First-principles data

- Cu₃NiW₂Ti₃ in I4mm, No. 107: DFT-r2SCAN density 10.08 g/cm³, energy above competing phases 3 meV/atom, cohesive energy 5.32 eV/atom, states at Fermi level 0.49 per eV per atom
- HfTaO3N in P21/c: DFT-r2SCAN density 10.53 g/cm³, energy above competing phases 3 meV/atom, cohesive energy 7.59 eV/atom
- HgTa₃P₂S₂ in P-6m2, No. 187: DFT-r2SCAN density 9.49 g/cm³, cohesive energy 5.58 eV/atom, states at Fermi level 0.284 per eV per atom
- BeTi₃Ge₄Sb₂ in Cmcm, No. 63: DFT-r2SCAN density 6.56 g/cm³, energy above competing phases 181 meV/atom, cohesive energy 4.08 eV/atom, states at Fermi level 0.41 per eV per atom